Simulation summary

We ran PBEsol on Ta8Ru (space group I4/mmm) and found that its bulk modulus is 222 GPa.